Calculated properties

Compound	Symmetry	System	Theory	Defect formation energy [eV]
Hf2IrAl3	R-3m	neutral missing Hf atom, 24 atoms per supercell, pure elements as reference	LDA	3.20